DFT results

At the r2SCAN level, KGdTe$_{2}$ in R$\bar{3}$m (+0.8% uniaxial deformation along [0001]) shows a lowest zone-center optical phonon frequency (negative if imaginary) of 86.16 cm-1.